When ordered KI₀.₂₅Cl₁.₇₅ (P1) is calculated with r²SCAN, the transverse speed of sound in a polycrystal is 1.536 km/s and the elastic Debye temperature is 156.8 K.

When PbLaO₂F (P2₁/m) is calculated with PBEsol, the transverse speed of sound in a polycrystal is 1.747 km/s and the elastic Debye temperature is 215.7 K.

When MgCdZnSe₃ (P1) is calculated with PBEsol, the transverse speed of sound in a polycrystal is 1.969 km/s, the elastic Debye temperature is 224.0 K and the hole mass (harmonic mean over directions) is 0.290 m_e.

We ran PBEsol on In₅AlP₄As₂ (P3m1) and found that its transverse speed of sound in a polycrystal is 2.571 km/s and its elastic Debye temperature is 290.6 K.

We ran vdW-DF3-opt2 on BeZn₂S₃ (Imm2) and found that its transverse speed of sound in a polycrystal is 3.368 km/s and its elastic Debye temperature is 429.4 K.

When Cu₂Au₂Ag (C2/c) is calculated with EAM (force field), the transverse speed of sound in a polycrystal is 1.566 km/s and the elastic Debye temperature is 213.3 K.

We ran HSE06 on La2SnSi3Sb2 (Fmmm) and found that its transverse speed of sound in a polycrystal is 2.192 km/s and its elastic Debye temperature is 253.5 K.

We ran PET-MAD-S 1.6 (machine-learned potential) on NaLiRaSnSe4 (I-4) and found that its transverse speed of sound in a polycrystal is 1.699 km/s and its elastic Debye temperature is 182.0 K.